First-principles data

BaLaS₂F in P4/nmm, tetragonal / MS0 / calculated min. direct gap: 1.010 eV
B₇N₅P₂ in R3m, rhombohedral / MACE-MPA-0 (machine-learned potential) / polycrystalline shear modulus in the Voigt-Reuss-Hill approximation: 172.3 GPa / Young's modulus E in the Hill approximation: 434.2 GPa / elastic stiffness c11: 495.8 GPa / elastic stiffness c12: 164.9 GPa / elastic stiffness c13: 193.8 GPa / elastic stiffness c33: 645.2 GPa